Heusler FeCo2Ge (space group Fm-3m) / WC / DOS within ~0.2 eV of EF 1.132 states/eV per atom / Fermi velocity averaged over the Fermi surface 2.095 10⁵ m/s / near-EF spin polarization -66.36 % / maximum local spin moment 2.814 μB
ScPtNi2 (space group P4/mmm), at 10 GPa / DFT-PBEsol / DOS within ~0.2 eV of EF 0.936 states/eV per atom / Fermi velocity averaged over the Fermi surface 2.530 10⁵ m/s / near-EF spin polarization -19.32 % / maximum local spin moment 0.137 μB
Pt7Al intermetallic (space group Fm-3m) / optB86b-vdW (remark: doubtful) / DOS within ~0.2 eV of EF 1.126 states/eV per atom
strontium lanthanum gold phosphide (SrLaAu2P2) (space group P-3m1), on the lattice of SrLaPt2P2 / SCAN / DOS within ~0.2 eV of EF 0.327 states/eV per atom
HfTa intermetallic (space group Fd-3m), on the lattice of HfW / optB88-vdW / DOS within ~0.2 eV of EF 1.511 states/eV per atom / Fermi velocity averaged over the Fermi surface 4.603 10⁵ m/s
YMn2Zn intermetallic (space group R3m) / DFT-PBEsol / DOS within ~0.2 eV of EF 0.817 states/eV per atom / Fermi velocity averaged over the Fermi surface 2.462 10⁵ m/s / polycrystalline shear modulus in the Voigt-Reuss-Hill approximation 48.68 GPa / Hill-averaged Young's modulus 122.3 GPa / elastic tensor component C11 153.2 GPa / elastic tensor component C12 33.74 GPa
C40 vanadium disilicide (space group P6_222) / DFT (LDA) / DOS within ~0.2 eV of EF 0.583 states/eV per atom
Ca3Zn2Ga intermetallic (space group P4/mmm), -1% biaxial strain in the (100) plane / r2SCAN+SOC / DOS within ~0.2 eV of EF 0.479 states/eV per atom / total energy per atom referenced to zero strain 1.129 meV atom⁻¹ / average in-plane stress (σxx + σyy)/2 (tensile > 0) -0.652 GPa
FeZn2Cu intermetallic (space group P4/mmm) / TM / DOS within ~0.2 eV of EF 0.447 states/eV per atom / Fermi velocity averaged over the Fermi surface 5.081 10⁵ m/s / near-EF spin polarization -33.74 % / maximum local spin moment 2.234 μB
Ti2InGa intermetallic (space group P4/mmm) / HSEsol / DOS within ~0.2 eV of EF 0.492 states/eV per atom / Fermi velocity averaged over the Fermi surface 4.302 10⁵ m/s
titanium molybdenum germanide (TiMoGe4) (space group C2/m) / r2SCAN+SOC / DOS within ~0.2 eV of EF 0.335 states/eV per atom
Ca4Pd4ZnHg intermetallic (space group C2/m) / DFT-PBEsol / DOS within ~0.2 eV of EF 0.417 states/eV per atom
NiAu8 intermetallic (space group I4/mmm) / DFT-PBEsol / DOS within ~0.2 eV of EF 0.384 states/eV per atom / polycrystalline shear modulus in the Voigt-Reuss-Hill approximation 24.95 GPa / Hill-averaged Young's modulus 71.53 GPa / elastic tensor component C11 213.4 GPa / elastic tensor component C12 150.9 GPa / elastic tensor component C13 171.7 GPa
barium copper nickel germanide (Ba2CuNiGe6) (space group Amm2) / AM05 / DOS within ~0.2 eV of EF 0.330 states/eV per atom
SrCaCuGa intermetallic (space group R3m) / MS-B86bl / DOS within ~0.2 eV of EF 0.771 states/eV per atom / Fermi velocity averaged over the Fermi surface 3.923 10⁵ m/s
Ti3S5Se (space group Cm) / rVV10 / DOS within ~0.2 eV of EF 0.179 states/eV per atom / polycrystalline shear modulus in the Voigt-Reuss-Hill approximation 25.69 GPa / Hill-averaged Young's modulus 63.69 GPa / Hill-averaged Poisson ratio 0.240
MgYPt2 intermetallic (space group P4/mmm) / r2SCAN+SOC / DOS within ~0.2 eV of EF 0.294 states/eV per atom / Fermi velocity averaged over the Fermi surface 7.139 10⁵ m/s
Hf2Mo (space group Cmcm), +2% uniaxial strain along [010], other dimensions held / v2-sregTM / DOS within ~0.2 eV of EF 1.152 states/eV per atom
ZrGeSb (space group P4/nmm), +2% uniaxial strain along [001] / DFT (LDA) / DOS within ~0.2 eV of EF 0.352 states/eV per atom / total energy per atom referenced to zero strain 4.926 meV atom⁻¹ / σ (uniaxial, tension positive) 3.741 GPa
TaMo5 intermetallic (space group P2/m), +2% uniaxial strain along [100], other dimensions held / WC / DOS within ~0.2 eV of EF 0.516 states/eV per atom / total energy per atom referenced to zero strain 8.030 meV atom⁻¹ / σ (uniaxial, tension positive) 7.845 GPa
molybdenum tantalum vanadium carbide (MoTa2VC2) (space group Pm) / DFT-PBEsol / DOS within ~0.2 eV of EF 0.423 states/eV per atom / polycrystalline shear modulus in the Voigt-Reuss-Hill approximation 140.6 GPa / Hill-averaged Young's modulus 357.9 GPa / intraband plasma frequency ωp (isotropic average) 3.866 eV / orientationally averaged ρλ figure of merit 15.06 10⁻¹⁶ Ω m² / Hill-averaged Poisson ratio 0.273
Si2CGe (space group Pmn21), +2.4% uniaxial strain along [010] / GFN1-xTB (tight binding) / DOS within ~0.2 eV of EF 0.105 states/eV per atom / total energy per atom referenced to zero strain 5.693 meV atom⁻¹ / σ (uniaxial, tension positive) 4.394 GPa
NbFe4Au intermetallic (space group F-43m) / HISS / DOS within ~0.2 eV of EF 0.296 states/eV per atom / near-EF spin polarization 19.02 % / maximum local spin moment 3.145 μB
zirconium tin hydride (Zr3SnH) (space group Pm-3m) / DFT-HSE06 / DOS within ~0.2 eV of EF 0.851 states/eV per atom
HfNb2Au intermetallic (space group P4/mmm) / DFT-HSE06 / DOS within ~0.2 eV of EF 0.633 states/eV per atom
TaPtS3Se (space group P3m1) / MS0 / DOS within ~0.2 eV of EF 0.321 states/eV per atom
titanium cobalt germanide (TiCoGe) (space group P-62m), -1.2% uniaxial strain along [11-20] / DFT-PBEsol / DOS within ~0.2 eV of EF 0.790 states/eV per atom / near-EF spin polarization 2.89 % / maximum local spin moment 0.064 μB / total energy per atom referenced to zero strain 1.318 meV atom⁻¹ / σ (uniaxial, tension positive) -2.601 GPa
Ru2CuAl3 intermetallic (space group P4/mmm) / HSE12 / DOS within ~0.2 eV of EF 0.196 states/eV per atom / polycrystalline shear modulus in the Voigt-Reuss-Hill approximation 112.8 GPa / Hill-averaged Young's modulus 280.2 GPa / elastic tensor component C11 331.8 GPa / elastic tensor component C12 130.8 GPa / elastic tensor component C13 94.29 GPa
NbAlN2 (space group P3m1) / DFT-r2SCAN / DOS within ~0.2 eV of EF 0.451 states/eV per atom / Fermi velocity averaged over the Fermi surface 3.007 10⁵ m/s / intraband plasma frequency ωp (isotropic average) 3.182 eV / intraband plasma energy for polarisation parallel to the basal plane 3.170 eV / c-axis Drude plasma frequency 3.205 eV / orientationally averaged ρλ figure of merit 16.38 10⁻¹⁶ Ω m²
CaPdCuGa intermetallic (space group R3m) / DFT-PBEsol / DOS within ~0.2 eV of EF 0.451 states/eV per atom / Fermi velocity averaged over the Fermi surface 7.448 10⁵ m/s / polycrystalline shear modulus in the Voigt-Reuss-Hill approximation 28.43 GPa / Hill-averaged Young's modulus 73.84 GPa / elastic tensor component C11 150.1 GPa / elastic tensor component C12 68.91 GPa
HfRhPtAu intermetallic (space group Pmmm) / r2SCAN+SOC / DOS within ~0.2 eV of EF 0.077 states/eV per atom
Nb2Mo2CN2 (space group Imm2) / vdW-DF2 / DOS within ~0.2 eV of EF 0.505 states/eV per atom